DFT results

When polar orthorhombic (Pca21) Hf0.5Zr0.5O2 with Be on 3.12% of the cation sites and compensating vacancies on 1.56% of the O sites (stress-free, one quasi-random Zr16Hf15BeO63 cell, uniform polarization reversal with the polar and spacer layers swapping roles) is calculated with r²SCAN+rVV10 (remark: another path to the same state is lower), the cell volume per cation at the saddle point is 36.22 Å³ and the computed energy gap (at the transition state) is 4.4 eV.
When tetragonal (P42/nmc) HfO2 with Y on 6.25% of the cation sites and F on 3.12% of the anion sites (stress-free, one quasi-random Hf30Y2O62F2 cell) is calculated with r²SCAN+rVV10 (remark: the tetragonal cell is distorted, and is tetragonal only on average), the cell volume per cation is 33.55 Å³.
We ran r²SCAN+rVV10 on Pca2₁ Hf₀.₅Zr₀.₅O₂ with 6.25% Ce on the cation sites (clamped to the polar phase's (111) plane at +2% biaxial strain, in its own lowest orientation, one quasi-random Hf15Zr15Ce2O64 cell) and found that its cell volume per cation is 34.80 Å³ and its (σxx + σyy)/2 with z along the plane normal, tensile positive is 6.8 GPa.
When polar orthorhombic (Pca2_1) HfO₂, Al on 12.5% of cation sites, Ge on 6.25% of cation sites, compensating O vacancies on 3.12% of O sites (stress-free, one quasi-random Hf26Al4Ge2O62 cell, uniform polarization reversal through the tetragonal structure) is calculated with r²SCAN+rVV10 (remark: the polar phase is strongly distorted; the tetragonal structure is distorted), the cell volume per cation at the saddle point is 32.60 Å³ and the computed energy gap (at the transition state) is 4.0 eV.
We ran r²SCAN+rVV10 on Er-doped monoclinic ZrO₂ (P21/c) with Er on 6.25% of cation sites and charge-compensating vacancies on 1.56% of O sites (clamped to the polar phase's (111) plane at +2% biaxial strain, in its own lowest orientation, one quasi-random Zr30Er2O63 cell) and found that its cell volume per cation is 34.29 Å³ and its (σxx + σyy)/2 with z along the plane normal, tensile positive is -2.2 GPa.
When sphalerite-type ZnO with Mg occupying 66.7% of the cation sublattice (stress-free, one quasi-random Mg32Zn16O48 cell) is calculated with r²SCAN+rVV10, the cell volume per cation is 23.49 Å³.
We ran r²SCAN+rVV10 on Al₀.₇₅Sc₀.₂₅N (wurtzite), Ga content 16.7% of cation sites ((0001) film at 0% biaxial strain, one quasi-random Al28Sc12Ga8N48 cell, uniform polarization reversal through the layered hexagonal structure) and found that its cell volume per cation at the saddle point is 20.57 Å³, its c/a (TS) is 1.413 and its computed energy gap (at the transition state) is 2.2 eV.
When ZB AlN containing 16.7% magnesium and 8.33% vanadium (cation basis) (stress-free, one quasi-random Al36Mg8V4N48 cell) is calculated with r²SCAN+rVV10, the cell volume per cation is 21.69 Å³.
When In-substituted AlN in the layered hexagonal phase, kept flat, with In at 33.3% cation-site occupancy (stress-free, one quasi-random Al32In16N48 cell) is calculated with r²SCAN+rVV10, the cell volume per cation is 22.82 Å³ and the lattice constant ratio (c/a) is 1.311.
We ran r²SCAN+rVV10 on polar orthorhombic (Pca21) ZrO2 with Gd on 6.25% of the cation sites and compensating vacancies on 1.56% of the O sites ((001) film at +3% biaxial strain, one quasi-random Zr30Gd2O63 cell, uniform polarization reversal with the polar and spacer layers swapping roles) (remark: 4f levels left out) and found that its cell volume per cation at the saddle point is 35.98 Å³ and its computed energy gap (at the transition state) is 4.0 eV.
We ran r²SCAN+rVV10 on GaN (wurtzite), Fe content 25% of cation sites (stress-free, one quasi-random Ga36Fe12N48 cell) (remark: an electronic state is unsure) and found that its cell volume per cation is 22.89 Å³, its lattice constant ratio (c/a) is 1.623, its u_avg (wurtzite internal parameter) is 0.3775 and its M_tot per cell (spin only, FM start) is 60 Bohr magnetons.
When AlN (wurtzite), Sb content 4.17% of cation sites (stress-free, one quasi-random Al46Sb2N48 cell) is calculated with r²SCAN+rVV10, the cell volume per cation is 21.26 Å³, the lattice constant ratio (c/a) is 1.619 and the u_avg (wurtzite internal parameter) is 0.3858.
We ran r²SCAN+rVV10 on rocksalt-structured Ga₀.₇₅Sc₀.₂₅N with substitutional Y at a cation fraction of 4.17% (stress-free, one quasi-random Ga34Sc12Y2N48 cell) and found that its cell volume per cation is 20.21 Å³.
When Sr-doped monoclinic HfO₂ (P21/c) with Sr on 3.12% of cation sites and charge-compensating vacancies on 1.56% of O sites (clamped to the polar phase's (001) plane at +2% biaxial strain, in its own lowest orientation, one quasi-random Hf31SrO63 cell) is calculated with r²SCAN+rVV10, the cell volume per cation is 34.64 Å³ and the (σxx + σyy)/2 with z along the plane normal, tensile positive is -0.5 GPa.
When polar orthorhombic (Pca21) HfO₂ ((101) film at 0% biaxial strain, uniform polarization reversal through the tetragonal structure) is calculated with r²SCAN+rVV10, the cell volume per cation at the saddle point is 33.03 Å³ and the computed energy gap (at the transition state) is 5.3 eV.
When polar orthorhombic (Pca2_1) Hf₀.₅Zr₀.₅O₂, Al on 3.12% of cation sites, Y on 3.12% of cation sites, compensating O vacancies on 1.56% of O sites (stress-free, one quasi-random Hf15Zr15AlYO63 cell, uniform polarization reversal with the polar and spacer layers swapping roles) is calculated with r²SCAN+rVV10 (remark: another path to the same state is lower), the cell volume per cation at the saddle point is 36.16 Å³ and the computed energy gap (at the transition state) is 4.3 eV.
We ran r²SCAN+rVV10 on polar orthorhombic (Pca21) HfO2 with Ca on 3.12% of the cation sites and compensating vacancies on 1.56% of the O sites ((001) film at +2% biaxial strain, one quasi-random Hf31CaO63 cell, uniform polarization reversal through the tetragonal structure) (remark: the tetragonal structure is no minimum here, so the path may pass by others) and found that its cell volume per cation at the saddle point is 34.34 Å³ and its computed energy gap (at the transition state) is 4.4 eV.
When La-doped monoclinic ZrO₂ (P21/c) with La on 6.25% of cation sites and charge-compensating vacancies on 1.56% of O sites (clamped to the polar phase's (001) plane at -1% biaxial strain, in its own lowest orientation, one quasi-random Zr30La2O63 cell) is calculated with r²SCAN+rVV10, the cell volume per cation is 34.89 Å³ and the (σxx + σyy)/2 with z along the plane normal, tensile positive is -4.7 GPa.
When polar orthorhombic HfO₂ (space group 29) with cation-site Ba at 3.12% and compensating O vacancies on 1.56% of the O sublattice ((111) film at +1% biaxial strain, one quasi-random Hf31BaO63 cell, uniform polarization reversal with the polar and spacer layers swapping roles) is calculated with r²SCAN+rVV10, the cell volume per cation at the saddle point is 35.30 Å³ and the computed energy gap (at the transition state) is 4.6 eV.
When Ge-doped tetragonal ZrO₂ (P42/nmc) with 6.25% of the cation sites substituted (clamped to the polar phase's (001) plane at 0% biaxial strain, in its own lowest orientation, one quasi-random Zr30Ge2O64 cell) is calculated with r²SCAN+rVV10, the cell volume per cation is 33.82 Å³ and the (σxx + σyy)/2 with z along the plane normal, tensile positive is 0.9 GPa.
We ran r²SCAN+rVV10 on polar orthorhombic ZrO₂ (space group 29) with cation-site Ba at 6.25% and compensating O vacancies on 3.12% of the O sublattice ((001) film at +2% biaxial strain, one quasi-random Zr30Ba2O62 cell) and found that its cell volume per cation is 35.56 Å³, its ⟨δ_polar⟩ of the anions from fluorite sites is 0.261 angstrom and its (σxx + σyy)/2 with z along the plane normal, tensile positive is 6.7 GPa.
When tetragonal (P42/nmc) HfO₂:Nd with Nd at a cation-site fraction of 12.5% and compensating V_O at an O-site fraction of 3.12% (stress-free, one quasi-random Hf28Nd4O62 cell) is calculated with r²SCAN+rVV10 (remark: the tetragonal cell is distorted, and is tetragonal only on average), the cell volume per cation is 33.84 Å³.
When polar orthorhombic (Pca21) HfO2 with V on 3.12% of the cation sites and N on 1.56% of the anion sites (stress-free, one quasi-random Hf31VO63N cell, uniform polarization reversal with oxygen crossing the cation planes, through Pbcm) is calculated with r²SCAN+rVV10, the cell volume per cation at the saddle point is 32.17 Å³ and the computed energy gap (at the transition state) is 2.5 eV.
When HfO₂:(La,Nb) in the polar Pca2₁ phase, on 3.12% and 3.12% of cation sites respectively (stress-free, one quasi-random Hf30LaNbO64 cell, uniform polarization reversal with oxygen crossing the cation planes, through Pbcm) is calculated with r²SCAN+rVV10, the cell volume per cation at the saddle point is 32.66 Å³ and the computed energy gap (at the transition state) is 3.7 eV.